r2SCAN+rVV10 predicts that a substrate-free Hf₀.₅Zr₀.₅O₂ film with a thickness of 5 cation layers, cut parallel to the (111) plane of the polar Pca21 crystal (polar axis c, Hf and Zr in alternate planes, 1×2 cell, with 1 × (F⁻ added on the positive face and O replaced by F on the negative face) per 91 Å² cell) (remark: not checked against measurements) has a mean bond length of O bound to 4 cations (at the polarization's positive face) of 2.18 Å and a mean Bader charge of O bound to 4 cations (at the polarization's positive face) of -1.35 e.